Simulation summary

Q: What does r²SCAN give for the cubic Th$_2$Ca$_2$Ge$_3$ (110) surface in #199?
A: The E$_{surf}$ is 1.12 J m⁻².

Q: What does r2SCAN+rVV10 give for the orthorhombic TiSe$_5$ (041) surface in #63?
A: The E$_{surf}$ is 0.25 J m⁻².

Q: What does r²SCAN give for the orthorhombic Sn$_2$Ni$_3$Li (210) surface in #58 (treated as non-magnetic) (remark: perhaps lowered by a distortion)?
A: The E$_{surf}$ is 1.03 J m⁻².

Task: estimate the r2SCAN+rVV10 result for the trigonal Al$_3$ScTe$_6$ (2$\bar{1}$$\bar{1}$1) surface in #163.
Answer: E$_{surf}$ 0.41 J m⁻²

Task: estimate the r2SCAN+rVV10 result for the monoclinic Sn$_2$Ru$_8$Fe$_2$Ti$_5$Si$_3$ (22$\bar{3}$) surface in #12 (treated as non-magnetic).
Answer: E$_{surf}$ 2.77 J m⁻²

Task: estimate the r²SCAN result for the η-carbide-type Ir$_2$Ti$_4$O (111) surface.
Answer: E$_{surf}$ 2.25 J m⁻²

Task: estimate the r²SCAN result for the orthorhombic GaCsOF$_2$ (120) surface in #57.
Answer: E$_{surf}$ 0.21 J m⁻²

Q: What does r²SCAN give for the orthorhombic Sc$_2$TeS$_2$ (010) surface in #43?
A: The E$_{surf}$ is 0.41 J m⁻².